{"formula": "ordered Sn₀.₂₅Ge₀.₇₅O", "sg": "P1", "case": "biaxial ε_∥ = +1.5%, (001) plane", "xc": "r2SCAN+rVV10", "strain energy per atom [meV/atom]": 1.548, "⟨σ_∥⟩ (tension positive) [GPa]": 0.978}